Computed values

In on the Ga site in AuGaAl intermetallic in I-4m2 (under +4.5% of biaxial strain in the (001) plane, 1 in 8) was studied in GGA-PBEsol, where its substitution energy equals 0.2 eV.
Within GGA-PBEsol, Ta on the W site (site 2 of 2) in tungsten mononitride (WN) in P63/mmc (1 in 16) (remark: doubtful) is found to have a substitution energy of -1.7 eV.